compound & case & theory & shortest F_ads–Ir_surf bond distance [angstrom] \\
\hline
F2 adsorbed on Ir(111), with a quarter layer of O in fcc hollows (2×2) & coverage 0.98 per nm², reacted: split into 2 × F (on Ir), 1 F-F bond opened & rev-vdW-DF2 & 1.95 \\